When rhombohedral Be$_{4}$B$_{6}$O$_{13}$ (space group R3m) is calculated with HSE, the formation enthalpy is -2.59 eV/atom.
We ran r²SCAN on tetragonal ordered GaSb$_{0.2}$As$_{0.8}$ (space group I-4) and found that its theoretical density is 5.36 g cm⁻³, its E$_{hull}$ (compound itself excluded from the hull) is 13 meV per atom and its energy of cohesion is 3.22 eV/atom.
When the (100) surface of Ac3BC2N (space group Cmcm) is calculated with r²SCAN, the vacuum work function is 1.89 eV.
When orthorhombic BaCu$_{3}$Si (space group Pmma) is calculated with r²SCAN, the volume is 22.0 Å³ per atom.
We ran r2SCANh on LiZnAsS4 (space group I-4) and found that its volume is 22.3 Å³ per atom.
We ran r²SCAN on cubic MgRuGa$_{2}$ (space group Fm-3m) and found that its formation enthalpy is -0.15 eV/atom.
We ran HSE on orthorhombic ordered Dy$_{2}$Te$_{0.5}$Se$_{2.5}$ (space group Fdd2) (remark: 4f levels left out) and found that its calculated direct band gap is 1.71 eV and its calculated band gap including spin-orbit coupling is 1.55 eV.
When monoclinic CaY$_{2}$ZrTe$_{6}$ (space group C2/m) is calculated with r2SCAN+rVV10, the total magnetic moment per atom is 0.00 μB per atom.